Simulation summary

A Zn-on-In substitution (Zn(In)) in bixbyite indium oxide (space group Ia-3, cubic) (site In (C2), neutral defect, 1 unpaired electron, N_def = 1×10²⁰/cm³) was studied in PBEsol (partly with r2SCAN force constants) + T-matrix and Boltzmann transport (remark: the same calculation in r2SCAN missed its lab check; leaves out scattering by the defect's spin or reorientation; the change in the bonds probably reaches beyond the atoms calculated; sensitive to a small gap between the defect's levels), where its mean inverse phonon lifetime at 0.5 THz from the defect mass difference alone equals 0.0031 ns⁻¹, its mean inverse phonon lifetime at 1 THz from the defect mass difference alone equals 0.049 ns⁻¹, its mean inverse phonon lifetime at 1.5 THz from the defect mass difference alone equals 0.24 ns⁻¹, its mean inverse phonon lifetime at 2 THz from the defect mass difference alone equals 0.80 ns⁻¹, its mean inverse phonon lifetime at 3 THz from the defect mass difference alone equals 4.5 ns⁻¹ and its mean inverse phonon lifetime at 4 THz from the defect mass difference alone equals 18 ns⁻¹.